formula; symmetry; system; method; lattice thermal conductivity [W/(m K)]; isotopically pure lattice thermal conductivity [W/(m K)]; lattice thermal conductivity in 100 nm grains [W/(m K)]; lattice thermal diffusivity [mm²/s]; isochoric heat capacity [MJ/(m³ K)]; heat capacity weighted anharmonic linewidth percent of frequency
YAu2(SO4)4; C2/m, #12; at 600 kelvin; DFT (r2SCAN); 1.3; 1.3; 1.2; 0.52; 2.56; 5.8